## unsupported 6-cation-layer ZrO₂ (001) slab cleaved from the antipolar Pbca phase, 2 O removed from each face of the 53 Å² slab cell with 2 F added for each one, indexed using cell edges of 10.1, 5.3 and 5.1 Å
r2SCAN+rVV10 results
remark: not checked against measurements
cation layer 1 effective coordination number (layers numbered from the surface, mean of top and bottom): 5.5
cation layer 2 effective coordination number (layers numbered from the surface, mean of top and bottom): 6.8
cation layer 3 effective coordination number (layers numbered from the surface, mean of top and bottom): 6.8

## (V_S + 2H) defect near the interface of amorphous SiO₂ with a MoS₂ monolayer, 1L-MoS₂ side of interface 1, defect-interface separation 1.5 Å
HISS results
remark: one site in one model; shallow levels aren't counted
most stable charge state for EF at the valence band maximum of monolayer MoS₂: 2 e
stable charge state with the Fermi level at the conduction band minimum of monolayer MoS₂: -1 e

## the reaction CH3CH(CH)N* → CH3C(CH)N* + H* on Co/Si-terminated CoSi2(110)
optB88-vdW//rev-vdW-DF2 results
remark: not checked against measurements
reaction energy with each species adsorbed separately: 0.06 eV

## a-InGaZnO (In:Ga:Zn = 2:3:1), O atom (bonded to 1 In and 2 Ga; 3.53 Å from the defect) at interstitial H (charge -1; as H on metal; nearest metals In at 1.8 Å, In at 2.1 Å, Ga at 2.7 Å, Ga at 2.8 Å and In at 3.2 Å)
r²SCAN results
remark: not checked against measurements; a learned potential made the glass; the structure isn't a minimum in HSE06; usually not the lowest form at this charge; includes a lasting rearrangement of the glass; without the cell's charged background, about 0.2 eV higher per unit of positive charge; with the core hole its sign may differ
O 1s binding energy shift in the initial-state approximation, relative to the O mean in the pristine film: 0.29 eV
initial-state chemical shift of the O 1s XPS binding energy from the same atom's defect-free value: 0.01 eV